DFT results

According to PBE0@PBE, Nb₂O₅ (diniobium pentoxide) (Pbam, orthorhombic) has a calculated band gap Eg of 5.06 eV. Experimentally, Nb2O5 (phase not stated) has a band gap of 3.4 eV (n-type).
According to PBEsol, indium gallium phosphide (In₂GaP₃) (P3m1, trigonal) has a calculated band gap Eg of 0.35 eV.
At the HSE06 level, CaLa4HgSe8 (I-4) shows a calculated band gap Eg of 1.18 eV.
According to PBEsol, Ti₂HfCN₂ (I4mm, tetragonal) has a calculated band gap Eg of 0.00 eV.
At the r2SCAN level, hafnium titanium oxide (Hf₃TiO₈) (I4̄2m, tetragonal) (+1.2% uniaxial strain along [110]) shows a calculated band gap Eg of 3.78 eV.
According to r²SCAN+D3(BJ), MgSnO2 (Imma) (-1.2% uniaxial strain along [010]) has a calculated band gap Eg of 1.94 eV.
At the PBE level, magnesium manganese arsenide (Mg₇MnAs₄) (P4̄2m, tetragonal) (at 1 GPa) shows a calculated band gap Eg of 0.00 eV.
At the HSE06 level, cesium molybdenum lithium fluoride (Cs₂MoLiF₆) (Fm3̄m, cubic) shows a calculated band gap Eg of 4.50 eV.
At the LDA level, GeSiO4 (P-421m) shows a calculated band gap Eg of 2.38 eV.
According to WC, Sn₂GeSi (Pm, monoclinic) has a calculated band gap Eg of 0.00 eV.
At the optB88-vdW level, tungsten zirconium telluride (WZrTe₄) (P2₁/m, monoclinic) shows a calculated band gap Eg of 0.00 eV.
According to HSE06@PBE, indium aluminum nitride (InAl₂N₃) (P3m1, trigonal) has a calculated band gap Eg of 2.43 eV.